Calculated properties

clean (0001) surface of ruthenium, reaction HfCp2Me2 → Hf(C5H5)Me2* + C5H5* (HfCp2Me2 = bis(cyclopentadienyl)dimethylhafnium) at a full inhibitor layer of bis(dimethylamino)dimethylsilane (bound by SiMe2(NMe2)2 → SiC6H17N2* + ½ H2; 1.9 per nm²), less one molecule per cell,, surface cell area 1.57 nm², p = 10 Pa; transition-state theory on rev-vdW-DF2//r2SCAN+rVV10 (remark: not checked against measurements; an unconfirmed saddle; with estimated vibrations); log10 of the rate constant from the adsorbed state in s⁻¹ at 250 °C 2.7
bare TiN(100), reaction [C6H6N]* + RuCpEt(CO)2 → [C6H6N]Ru(C5H5)Et(CO)* + CO (RuCpEt(CO)2 = dicarbonyl(cyclopentadienyl)(ethyl)ruthenium) at a full inhibitor layer of aniline (bound by aniline → C6H6N* + ½ H2; 4.5 per nm²), less one molecule per cell,, 1.78 nm² cell, gas at 10 Pa; transition-state theory on optB88-vdW//r2SCAN+rVV10 (remark: not checked against measurements; from a constrained structure, not a true saddle; the final products' energy is unknown; with estimated vibrations); common logarithm of the net per-site reaction rate in s⁻¹ at 150 °C, competition from other reactions ignored -30.0; common logarithm of the net per-site reaction rate in s⁻¹ at 250 °C, competition from other reactions ignored -24.6; common logarithm of the net per-site reaction rate in s⁻¹ at 350 °C, competition from other reactions ignored -21.0
clean (111) surface of copper, reaction Hf(NMe2)4 → C8H23HfN4* + H* (by C-H scission; Hf(NMe2)4 = tetrakis(dimethylamido)hafnium) at a full inhibitor layer of octylphosphonic acid (bound by OctPO3H2 → PC8H18O3* + ½ H2; 5.4 per nm²), surface cell area 1.48 nm², p = 10 Pa; transition-state theory on optB88-vdW//r2SCAN+rVV10 (remark: not checked against measurements; a structure isn't fully relaxed; a surface atom is drawn up, over an unknown barrier; from a constrained structure, not a true saddle; its electronic state is in doubt; the final products' energy is unknown; the inhibitors move aside, over an unknown barrier; with estimated vibrations); common logarithm of the net per-site reaction rate in s⁻¹ at 150 °C, competition from other reactions ignored -56.4; common logarithm of the net per-site reaction rate in s⁻¹ at 250 °C, competition from other reactions ignored -46.7; common logarithm of the net per-site reaction rate in s⁻¹ at 350 °C, competition from other reactions ignored -40.0
amorphous Si₃N₄ film surface with NH₂ and NH site densities of 4.3 and 4.3 nm⁻², respectively, bis(ethylcyclopentadienyl)ruthenium adsorbed on a full inhibitor layer of 1,2-ethanedithiol (bound by ethanedithiol + NH2* → C2H5S2* + NH3; 3.4 per nm²), surface cell area 1.16 nm², p = 10 Pa; transition-state theory on HSE06-D3(BJ)//r2SCAN+rVV10 (remark: not checked against measurements; crowded by its periodic images; one patch of a glass that a learned potential made; the reference layer relaxed to a lower form; the slab has a lower form; with estimated vibrations); log10 θeq of the intact molecule at 250 °C, neglecting reactions -7.4
bare W(110), reaction HfCp2Cl2 → Hf(C5H5)2Cl* + Cl* (HfCp2Cl2 = dichlorobis(cyclopentadienyl)hafnium) at a full inhibitor layer of butanethiol (bound by BuSH → C4H9S* + ½ H2; 6.1 per nm²), 1.48 nm² cell, gas at 10 Pa; transition-state theory on r2SCAN+rVV10 (remark: not checked against measurements; a structure isn't fully relaxed; a surface atom is drawn up, over an unknown barrier; from a constrained structure, not a true saddle; its electronic state is in doubt; with estimated vibrations); log10 of the pre-exponential factor for the reaction from the adsorbed state in s⁻¹ at 250 °C 12.0; log10 of the rate constant from the adsorbed state in s⁻¹ at 250 °C -59.7
SiOCH model surface of methylated a-SiO₂ (2.8 Si-CH₃/nm², 1.4 OH/nm²), reaction O-H* + Mn(iPr-amd)2 → O-Mn(iPr-amd)* + HiPr-amd (Mn(iPr-amd)2 = bis(N,N'-diisopropylacetamidinato)manganese) at a full inhibitor layer of (dimethylamino)trimethylsilane (bound by SiMe3(NMe2) + H* → SiC3H9* + C2H7N; 0.7 per nm²), surface cell area 1.45 nm², p = 10 Pa; transition-state theory on r2SCAN+rVV10 (remark: not checked against measurements; one patch of a glass that a learned potential made; the slab may have a lower form; with estimated vibrations); −kB d ln k_des/d(1/T) of the gaseous product at 250 °C 1.66 eV; log10 of the attempt frequency for desorption of the volatile product in s⁻¹ at 250 °C 19.8; log10 k in s⁻¹ for the product desorption step at 250 °C 3.8
a-MoO₃ surface (4.1 OH nm⁻²) representing the native oxide of molybdenum, HfCl4 adsorbed on a full inhibitor layer of ethanol (bound by EtOH + OH* → C2H5O* + H2O; 3.4 per nm²), less one molecule per cell,, 1.46 nm² periodic slab model; rev-vdW-DF2//r2SCAN+rVV10 (remark: not checked against measurements; one patch of a glass that a learned potential made); non-dissociative adsorption energy (negative if bound) -1.35 eV
amorphous HfO₂ surface bearing 6.7 OH groups per nm², trichloro(propyl)silane adsorbed, 1.19 nm² periodic slab model; transition-state theory on optB88-vdW//r2SCAN+rVV10 (remark: not checked against measurements; includes a rearrangement of the surface; one patch of a glass that a learned potential made); Arrhenius activation energy of molecular desorption at 250 °C 0.82 eV; log10 of the rate coefficient for molecular desorption in s⁻¹ at 150 °C 9.1; log10 of the rate coefficient for molecular desorption in s⁻¹ at 250 °C 11.0; log10 of the rate coefficient for molecular desorption in s⁻¹ at 350 °C 12.3; log10 of the rate coefficient for molecular desorption in s⁻¹ at 450 °C 13.1
bare Mo(110), reaction MoF6 → MoF4* + F* + F* at a full inhibitor layer of (dimethylamino)trimethylsilane (bound by SiMe3(NMe2) → SiC5H14N* + ½ H2; 2.0 per nm²), less one molecule per cell,, 1.54 nm² cell; r2SCAN+rVV10 (remark: not checked against measurements; from a constrained structure, not a true saddle); transition-state energy relative to the separated reactants -4.89 eV
bare cubic TaN(100), distorted, reaction MoO2(acac)2 → C10H13MoO6* + H* (by C-H scission, on the surface's metal atoms; MoO2(acac)2 = bis(acetylacetonato)dioxomolybdenum), 1.54 nm² cell; optB88-vdW//r2SCAN+rVV10 (remark: r2SCAN+rVV10 missed its lab check on barriers; a structure isn't fully relaxed; crowded by its periodic images; its electronic state is in doubt; other bonds change too; the adsorbed molecule has a nearly broken bond; the ideal slab's distortion is peculiar to this cell); reaction barrier from the adsorbed state 0.47 eV
a-Al₂O₃/O-Ru(EtCp)* with 7.2 OH nm⁻², formed via O-H* + Ru(EtCp)(dmpd) → O-Ru(EtCp)* + Hdmpd, reaction Ru(EtCp)* + H2 → RuH(EtCp)* + H* (with that H on an atom that held the fragment), surface cell area 1.11 nm², p = 10 Pa; transition-state theory on HSE06-D3(BJ)//r2SCAN+rVV10 (remark: not checked against measurements; one patch of a glass that a learned potential made; the slab has a lower form); log10 kr (reverse reaction, kr in s⁻¹) at 250 °C 7.5
Si₀.₅Ge₀.₅(100) whose mixed Si-Ge dimers bear OH on Si and H on Ge, on alternating sides of the row, reaction O-H* + HfCl4 → O-HfCl3* + HCl, surface cell area 1.22 nm², p = 10 Pa; transition-state theory on r2SCAN+rVV10 (remark: not checked against measurements; one random arrangement of the alloy); −kB d ln k_des/d(1/T) of the gaseous product at 250 °C 0.40 eV; log10 of the attempt frequency for desorption of the volatile product in s⁻¹ at 250 °C 15.6; log10 k in s⁻¹ for the product desorption step at 250 °C 11.7
pristine C54-TiSi₂(001), tricarbonyl(trimethylenemethane)ruthenium adsorbed on a full inhibitor layer of bis(dimethylamino)dimethylsilane (bound by SiMe2(NMe2)2 → SiC4H12N* + C2H6N*; 1.3 per nm²), less one molecule per cell,, 1.57 nm² periodic slab model; r2SCAN+rVV10 (remark: not checked against measurements; includes a rearrangement of the surface; the adsorbed molecule has taken so much charge that it has all but reacted; the slab has a lower form); non-dissociative adsorption energy (negative if bound) -3.15 eV
Si(100)-(2×1), with one OH and one H on each dimer, and every OH on the same side of the row, reaction Si-H* + Ru(tmm)(CO)3 → Si-Ru(CO)3(tmm·H)* (Ru(tmm)(CO)3 = tricarbonyl(trimethylenemethane)ruthenium) at a full inhibitor layer of (dimethylamino)trimethylsilane (bound by SiMe3(NMe2) + H* → SiC3H9* + C2H7N; 3.4 per nm²), less one molecule per cell,, 1.18 nm² cell; optB88-vdW//r2SCAN+rVV10 (remark: not checked against measurements; its electronic state is in doubt); transition-state energy relative to the separated reactants 2.01 eV; reaction barrier from the adsorbed state 2.98 eV; shift of the transition-state energy by the inhibitor, inhibited less uninhibited surface, each at its best site 1.01 eV
amorphous WO₃ with 4.1 OH/nm² (model of the native oxide on W), MoO2Cl2 adsorbed on a full inhibitor layer of butylphosphonic acid (bound by BuPO3H2 + OH* → PC4H10O3* + H2O; 1.4 per nm²), surface cell area 1.46 nm², p = 10 Pa; transition-state theory on r2SCAN+rVV10 (remark: not checked against measurements; one patch of a glass that a learned potential made; with estimated vibrations); log10 θeq of the intact molecule at 400 °C, neglecting reactions -8.6
amorphous Si₂N₂O surface model with NH₂, OH and NH groups at respective areal densities of 1.7, 3.4 and 3.4 nm⁻², reaction O-H* + Hf(NMe2)4 → O-Hf(NMe2)3* + HNMe2 (Hf(NMe2)4 = tetrakis(dimethylamido)hafnium) at a full inhibitor layer of (dimethylamino)trimethylsilane (bound by SiMe3(NMe2) + H* → SiC3H9* + C2H7N; 2.5 per nm²), less one molecule per cell,, surface cell area 1.18 nm², p = 10 Pa; transition-state theory on optB88-vdW//r2SCAN+rVV10 (remark: not checked against measurements; its edge-sharing tetrahedra may be unusually reactive; one patch of a glass that a learned potential made; the slab has a lower form; with estimated vibrations); Arrhenius activation energy at 250 °C, relative to the adsorbed state 0.59 eV; log10 of the rate constant from the adsorbed state in s⁻¹ at 250 °C 2.8; log10 kr (reverse reaction, kr in s⁻¹) at 250 °C 7.1; log10 of the reaction probability at 250 °C -6.5
clean (0001) surface of cobalt, reaction [C2H3O2]* + CoCp2 → C5H5* + [C2H3O2]Co(C5H5)* (CoCp2 = bis(cyclopentadienyl)cobalt) at a full inhibitor layer of acetic acid (bound by AcOH → C2H3O2* + ½ H2; 6.8 per nm²), less one molecule per cell,, surface cell area 1.47 nm², p = 10 Pa; transition-state theory on r2SCAN+rVV10 (remark: not checked against measurements; an unconfirmed saddle; its electronic state is in doubt; with estimated vibrations); log10 of the pre-exponential factor for the reaction from the adsorbed state in s⁻¹ at 250 °C 11.2; log10 of the rate constant from the adsorbed state in s⁻¹ at 250 °C 1.4